Q: What does RS-DDH give for K<sub>2</sub>TlVSe<sub>4</sub> (I-42m) (under an applied pressure of 1 GPa)?
A: The computed smallest direct gap is 2.368 eV.